First-principles data

* monoclinic HfO2 (P2_1/c, No. 14), (Ti(Hf) + N(i)) complex, μ_tot(q = +2) = 1 μB, μ_tot(q = +1) = 0 μB: HISS (remark: this method missed its lab check) (2+/1+) double donor level above the valence band 2.54 eV, (2+/1+) double donor level below the conduction band 4.03 eV
* HfSiO4 (I41/amd), interstitial Ar: G₀W₀@r2SCAN + r2SCAN relaxation energies (remark: the carriers may be the host's own; a lower state may be missing; the host's gap may be too narrow; the carriers probably lie mostly on the host's atoms; not converged with the cell's size; not checked against measurements) (0/2-) transition level above the valence band 6.49 eV